Computed values

r2SCAN+rVV10 predicts that RuRa₂H₆ (#225) has a volume of 15.3 Å³ per atom.
HSE (33% exact exchange) defect energies in mass action gives SnO containing 10^19.15 Li atoms/cm³, grown at 540 °C and anion richness 1 (0 = anion-poor, 1 = anion-rich) a log10 of the holes per cm³ of 19.00, a log10 of the compensating charge per cm³ of 13.4 and a supersaturation of -0.0578 eV.
r2SCAN predicts that ZnSr (#62) has a volume of 31.4 Å³ per atom.
PySCF (B3LYP, small basis) gives BMeCl(OCH2CF3), 375 °C a reaction energy on oxide of -0.35 eV, a log10 of the selectivity for oxide of -3.24, a log10 of the exposure that coats the hole, in Pa·s of 3.58 and a log10 of the slower surface's coated share of -2.75.
r2SCAN predicts that half-Heusler BiNiTb has a volume of 22.3 Å³ per atom.
DD-r2SCANH gives TiScLiO₄ (#91) a calculated band gap of 5.49 eV.
PBE gives a (101)-oriented surface of MnP-type WP (#62) a work function of 4.70 eV.
r2SCAN+rVV10 predicts that PdKTe (#129) has a density of 5.47 g/cm³, an energy above competing phases of 146 meV/atom, a cohesive energy of 3.26 eV/atom and a states at Fermi level of 0.80 per eV per atom.
Our DFT code (r2SCAN) predicts that 4H-SiC, doped with 10^18 cm⁻³ Ga, grown at 1900 °C with anion share 0.8 has a log10 of the holes per cm³ of 17.28, an acceptor level of 0.183 eV, a log10 of the compensating charge per cm³ of 12.72 and a supersaturation of -0.990 eV.
VASP (PBEsol, Makov-Payne) predicts that vacant four-coordinate lattice site next to Si in HfO₂ at a chemical potential offset Δμ(O) = −2 eV has an optical depth of the first electron of 2.47 eV and a correlation energy U of -0.235 eV.
PBEsol interface line-up with HSE06 oxide band edges gives the TiN/2.4 nm HfO₂/0.7 nm SiO₂ gate stack (cap plane: 1 Al + 2 Zr, O-plane vacancies: 3, contact-plane vacancies: 4, 2nd plane: 2 O) an effective work function of 4.05 eV.
PBE gives PaOs (Pm-3m) a density of 17.13 g/cm³, an energy above competing phases of 120 meV/atom, a cohesive energy of 7.85 eV/atom and a states at Fermi level of 1.60 per eV per atom.
r2SCAN predicts that Cd₂Au₂Np (#12) has a volume of 22.0 Å³ per atom.
HSE06 with charge correction, with the valence edge from PBE+U shifted to HSE06 predicts that the Sr–O center in Ga₁₇In₁₉N₃₆ (layer thickness 10 nm) has a level above the valence edge of 0.3959 eV.
r2SCAN with spin-orbit coupling gives Be₉Te₆Se₂Br₂ (#25) a spin splitting at the valence edge in r2SCAN of 0.000 meV, a Rashba coefficient of the valence edge in r2SCAN of 0.03 eV Å, a spin splitting at the conduction edge in r2SCAN of 0.000 meV, a Rashba coefficient of the conduction edge in r2SCAN of 0.01 eV Å and a valley splitting of the valence edge in r2SCAN of 0.000 meV.
r2SCAN+rVV10 predicts that a (010)-oriented surface of PbSbF₉ (#15) has a semilocal ionisation energy of 10.97 eV and a semilocal electron affinity of 9.89 eV.
HSE06 defect energies with mass action gives tantalum-doped MoS₂ containing 30 mol% WS₂, with a dopant concentration of 10^20.7 cm⁻³, after growth in 10^−4 bar of hydrogen at 800 °C and anion share 1 followed by annealing at 675 °C (remark: hydrogen from H2 or its compound with the anion, whichever gives it the lower chemical potential) a log10 of the holes per cm³ of 20.70 and a supersaturation of 0.213 eV.
r2SCAN gives Bi₂ClF₅ (#71) a volume of 15.9 Å³ per atom.
VASP (PBEsol with hybrid band edges) predicts that WS₂ containing 10^20.7 Ta atoms/cm³, grown at 1000 °C and anion richness 0.5 (0 = anion-poor, 1 = anion-rich) (remark: an upper limit) has a log10 of the compensating charge per cm³ of 12.
HSE06 gives low-pressure Mg₃BN₃ a calculated band gap of 2.53 eV.
r2SCAN gives interstitial H in ZrTa4B10 (P6/mmm) a binding energy of one added H atom of -1.92 eV, a volume that one added H atom takes up of 2.7 Å³ and a change of the cell's net moment with one H atom added of 0.00 μB.
r2SCAN+rVV10 predicts that K2CaF4 (Fd-3m) has a net moment of 0.00 μB per atom.
r2SCAN gives CuBi₂TlS₄ (#160) a volume of 24.6 Å³ per atom.
r2SCAN gives CuMo3S4 (P-1) an energy of formation of -0.71 eV per atom.